First-principles data

Formula	Symmetry	System	Theory	Remark	Specific surface energy [J/m^2]
Ni2CoMoSi5 (0 1 0) surface	Imm2, No. 44	5.7 Å thick	PET-OMat-S (machine-learned potential)	-	1.57
diaspore-type HGaO2 (0 1 0) surface	-	7.4 Å thick	rev-vdW-DF2	doubtful: it includes the strain energy of another functional's geometry	1.45
CuIr (1 0 0) surface	C2/m, No. 12	10.7 Å thick	vdW-DF	doubtful: it includes the strain energy of another functional's geometry	1.73
RbClF	I4/mmm	(001) surface, 9.2 Å film	vdW-DF-cx	-	0.33
ordered AgTe1.5S0.5 (0 1 0) surface	Cc, No. 9	18.1 Å thick	WC	doubtful: it includes the strain energy of another functional's geometry	0.42
wurtzite boron phosphide (10-10) surface	-	13.8 Å thick	PBEsol	-	1.68
In3Zr3Sc (0001) surface	P63/m, No. 176	4.9 Å thick	PBEsol	-	1.29
Pt5Cr (0 1 0) surface	Cmmm, No. 65	11.7 Å thick	HSE06	doubtful: it includes the strain energy of another functional's geometry	1.84